First-principles data

* tetragonal Lu4SnGeTe2 (I-4, No. 82): LAK (remark: doubtful: it includes the strain energy of another functional's geometry) energy of mixing from Lu2GeTe and Lu2SnTe in the I-42d structure -0.246 meV/atom